Computed values

[DFT-r2SCAN] Cu₂KAs₂ [I4/mmm, tetragonal]: D(E) averaged from about 0.2 eV below to about 0.2 eV above EF = 0.297 states/eV per atom, unscreened plasma energy averaged over polarisation directions = 4.163 eV, unscreened plasma energy in the basal plane = 4.163 eV, intraband plasma frequency ωp (E ∥ c) = 4.163 eV, mean ρ0 × λ over crystal directions = 18.73 10⁻¹⁶ Ω m², basal-plane ρλ = 18.68 10⁻¹⁶ Ω m²
[DFT-PBEsol] Cu₂BaSrAs₂ [P3̄m1, trigonal]: D(E) averaged from about 0.2 eV below to about 0.2 eV above EF = 0.161 states/eV per atom, Voigt–Reuss–Hill shear modulus = 40.47 GPa, VRH Young's modulus = 99.81 GPa, single-crystal elastic constant C11 = 134.1 GPa, single-crystal elastic constant C12 = 34.16 GPa, single-crystal elastic constant C13 = 37.39 GPa
[SCAN+rVV10] RhTa₅ [P4/mmm, tetragonal], +2% biaxial strain in the (001) plane, other dimensions held: D(E) averaged from about 0.2 eV below to about 0.2 eV above EF = 0.777 states/eV per atom, E(ε) − E(0) = 19.44 meV/atom, average in-plane stress (tensile positive) = 9.243 GPa
[r²SCAN+SOC] AlMo₂C [R3̄m, rhombohedral]: D(E) averaged from about 0.2 eV below to about 0.2 eV above EF = 1.038 states/eV per atom, mean carrier speed at the Fermi energy = 3.060 10⁵ m/s
[PBEsol+U] MnBa₂O₃ [Immm, orthorhombic]: D(E) averaged from about 0.2 eV below to about 0.2 eV above EF = 0.139 states/eV per atom, spin polarization P close to the Fermi level = -29.35 %, maximum site-projected spin moment = 3.768 Bohr magnetons
[DFT (LDA)] AgY2Sc [P4/mmm]: D(E) averaged from about 0.2 eV below to about 0.2 eV above EF = 1.520 states/eV per atom, mean carrier speed at the Fermi energy = 2.258 10⁵ m/s
[WC] Cu₄YLa [F4̄3m, cubic]: D(E) averaged from about 0.2 eV below to about 0.2 eV above EF = 1.037 states/eV per atom
[DFT-HSE06] ScTiP2 [R-3m]: D(E) averaged from about 0.2 eV below to about 0.2 eV above EF = 0.425 states/eV per atom, mean carrier speed at the Fermi energy = 5.391 10⁵ m/s
[LDA (VWN)] cubic perovskite BaMoO3 [Pm-3m], +1.2% biaxial strain in the (001) plane: D(E) averaged from about 0.2 eV below to about 0.2 eV above EF = 0.389 states/eV per atom
[AM05] AuRu [P4/nmm, tetragonal], on the lattice of NiAu: D(E) averaged from about 0.2 eV below to about 0.2 eV above EF = 0.903 states/eV per atom, mean carrier speed at the Fermi energy = 3.725 10⁵ m/s
[DFT-r2SCAN] Sr3Zn [P4/mmm]: D(E) averaged from about 0.2 eV below to about 0.2 eV above EF = 0.938 states/eV per atom, mean carrier speed at the Fermi energy = 3.554 10⁵ m/s, unscreened plasma energy averaged over polarisation directions = 3.360 eV, unscreened plasma energy in the basal plane = 3.189 eV, intraband plasma frequency ωp (E ∥ c) = 3.677 eV, mean ρ0 × λ over crystal directions = 22.83 10⁻¹⁶ Ω m²
[WC] La4Mg3Ga [R-3m], at 2 GPa: D(E) averaged from about 0.2 eV below to about 0.2 eV above EF = 1.011 states/eV per atom
[TPSS] rock-salt ZrN, +3% uniaxial strain along [111]: D(E) averaged from about 0.2 eV below to about 0.2 eV above EF = 0.333 states/eV per atom, mean carrier speed at the Fermi energy = 9.815 10⁵ m/s
[rVV10] InZnZrHf [I4/mmm, tetragonal]: D(E) averaged from about 0.2 eV below to about 0.2 eV above EF = 0.854 states/eV per atom
[DFT-PBEsol] W₂TiTa [Fm3̄m, cubic]: D(E) averaged from about 0.2 eV below to about 0.2 eV above EF = 1.137 states/eV per atom, mean carrier speed at the Fermi energy = 5.505 10⁵ m/s, Voigt–Reuss–Hill shear modulus = 71.36 GPa, VRH Young's modulus = 194.3 GPa, single-crystal elastic constant C11 = 327.1 GPa, single-crystal elastic constant C12 = 186.7 GPa
[DFT (LDA)] In₂RbK₃Sb₂ [Pm, monoclinic], on the lattice of K3RbAg2Sb2: D(E) averaged from about 0.2 eV below to about 0.2 eV above EF = 0.475 states/eV per atom
[DFT-PBEsol] InNiRhZr [F4̄3m, cubic]: D(E) averaged from about 0.2 eV below to about 0.2 eV above EF = 0.757 states/eV per atom, mean carrier speed at the Fermi energy = 3.721 10⁵ m/s, Voigt–Reuss–Hill shear modulus = 42.08 GPa, VRH Young's modulus = 116.6 GPa, single-crystal elastic constant C11 = 194.4 GPa, single-crystal elastic constant C12 = 157.9 GPa
[DFT-PBEsol] HfV3P2 [I4mm], +1.5% biaxial strain in the (110) plane: D(E) averaged from about 0.2 eV below to about 0.2 eV above EF = 0.834 states/eV per atom, E(ε) − E(0) = 8.850 meV/atom, average in-plane stress (tensile positive) = 6.634 GPa
[DFT-PBEsol] C15 V₂Ta, +1.6% biaxial strain in the (111) plane: D(E) averaged from about 0.2 eV below to about 0.2 eV above EF = 1.437 states/eV per atom, E(ε) − E(0) = 3.612 meV/atom, average in-plane stress (tensile positive) = 3.013 GPa
[AM05] AgAuNi₂ [Fm3̄m, cubic]: D(E) averaged from about 0.2 eV below to about 0.2 eV above EF = 1.425 states/eV per atom, mean carrier speed at the Fermi energy = 1.871 10⁵ m/s, spin polarization P close to the Fermi level = -44.48 %, maximum site-projected spin moment = 0.206 Bohr magnetons
[DFT-r2SCAN] Sc₂Co [I4/mcm, tetragonal]: D(E) averaged from about 0.2 eV below to about 0.2 eV above EF = 1.107 states/eV per atom
[DFT-PBEsol] AlPt₂MgSr [I4̄m2, tetragonal], on the lattice of CaMgPt2Al: D(E) averaged from about 0.2 eV below to about 0.2 eV above EF = 0.386 states/eV per atom
[DFT (LDA)] MgAs₂ [P2₁/m, monoclinic]: D(E) averaged from about 0.2 eV below to about 0.2 eV above EF = 0.314 states/eV per atom
[PBEsol+SOC] AlMoO₄ [Cmmm, orthorhombic]: D(E) averaged from about 0.2 eV below to about 0.2 eV above EF = 0.237 states/eV per atom
[SG4] In₄BaGe₂Si [P4/mmm, tetragonal]: D(E) averaged from about 0.2 eV below to about 0.2 eV above EF = 0.442 states/eV per atom
[DFT-HSE06] MoSi [P4/nmm, tetragonal]: D(E) averaged from about 0.2 eV below to about 0.2 eV above EF = 0.228 states/eV per atom, mean carrier speed at the Fermi energy = 5.563 10⁵ m/s
[DFT-HSE06] Hf3Ru3BP2 [P-62m]: D(E) averaged from about 0.2 eV below to about 0.2 eV above EF = 0.300 states/eV per atom
[DFT-HSE06] TiVZr₂Si₄ [Pm, monoclinic]: D(E) averaged from about 0.2 eV below to about 0.2 eV above EF = 0.333 states/eV per atom
[DFT-r2SCAN] Ca3Mg [P-6m2]: D(E) averaged from about 0.2 eV below to about 0.2 eV above EF = 1.154 states/eV per atom, unscreened plasma energy averaged over polarisation directions = 4.153 eV, unscreened plasma energy in the basal plane = 3.964 eV, intraband plasma frequency ωp (E ∥ c) = 4.507 eV, mean ρ0 × λ over crystal directions = 14.19 10⁻¹⁶ Ω m², basal-plane ρλ = 14.88 10⁻¹⁶ Ω m²
[DFT-HSE06] Mg2YZn3 [P4/mmm] (remark: doubtful): D(E) averaged from about 0.2 eV below to about 0.2 eV above EF = 0.343 states/eV per atom
[DFT-r2SCAN] Mo₂HfTaP₄ [Amm2, orthorhombic], on the lattice of TaNbMo2P4: D(E) averaged from about 0.2 eV below to about 0.2 eV above EF = 0.277 states/eV per atom
[OFR2] InScLu₂O [P4/mmm, tetragonal]: D(E) averaged from about 0.2 eV below to about 0.2 eV above EF = 0.677 states/eV per atom